Formula & Symmetry & Case & lab value & Theory & Remark & Result \\
\hline
HfZrC2 & R-3m & Y substituting for Zr, under +1% of biaxial strain in the (0001) plane ({111} on the underlying cubic axes), 1 in 8 & - & PET-OMAD-S (machine-learned potential) & - & substitution energy E$_{sub}$ 1.84 eV \\
AlGa$_5$N$_6$ & P31m & neutral V$_\text{Ga}$ (site 2 of 2), 36-site supercell & - & GGA-PBE & doubtful & calculated maximum gap around the Fermi energy 1.438 eV \\
Ti3SnS8 & P-3m1 & sheet, 1 layer & - & r²SCAN+rVV10 & doubtful: so small a gap may close between the k-points & calculated bandgap 0.08 eV \\
TaW$_4$Y & F$\bar{4}$3m & - & - & GGA-PBEsol & - & a-axis length 7.584 Å; calculated density 15.31 g/cc; mean nearest-neighbour (NN) spacing 2.835 Å; average distance from W to its 6 nearest neighbors 2.681 Å \\
HfNbSi$_8$W$_4$Zr$_2$ & Pm & - & - & r2SCAN meta-GGA & - & volume per atom 15.5 Å3/atom \\
Al$_4$InN$_6$Sc & C2/m & - & - & PET-MAD-S 1.6 (machine-learned potential) & - & polycrystalline shear modulus in the Voigt-Reuss-Hill approximation 164.3 GPa; Young's modulus (Voigt–Reuss–Hill average) 400.1 GPa; max. Γ phonon freq. (computed cell) 746.4 cm⁻¹; enthalpy of mixing ΔH$_{mix}$ from the C2/m end members Sc$_5$InN$_6$ and Al$_5$InN$_6$ 26.58 meV atom⁻¹; ν$_{VRH}$ 0.218; longitudinal sound speed in the polycrystalline material 9.443 km/s \\
FeTa2O6 & P42/mnm & (100) surface, 7.2 Å film & - & GGA-PBEsol & - & highest spin moment of any atom 3.510 μ_B \\
BiITe & P3m1 & - & a = 4.31, c = 6.83 Å (CdI2 type (C6)), density 6.91 g/cm³ (experimental density) & r²SCAN+D3(BJ) & - & a-axis length 4.364 Å; lattice parameter c 7.021 Å; calculated density 6.647 g/cc; mean nearest-neighbour (NN) spacing 3.119 Å; average layer-to-layer distance 7.021 Å \\
ordered Cd$_{0.5}$Zn$_{0.5}$S & - & thin film exposing the (11$\bar{2}$0) face, approximately 8 Å thick, indexed in the unit cell of the ordered structure & - & GGA-PBEsol & - & E$_{vac}$ − E$_{VBM}$ 6.13 eV \\
In6Al4As8SbP & P1 & - & - & PET-MAD-S 1.6 (machine-learned potential) & - & volume per atom 26.4 Å3/atom \\
Cr$_2$SbTe & P$\bar{6}$m2 & - & - & GGA-PBEsol & - & formation enthalpy 0.10 eV per atom \\
fluorite-type CoSi$_2$ (1 1 1) & - & 6.1 Å thick film & CoSi2 (Fm-3m): work function 4.4 eV (approximate mid-value of reported values) & DFT-LDA & - & workfunction 5.28 eV \\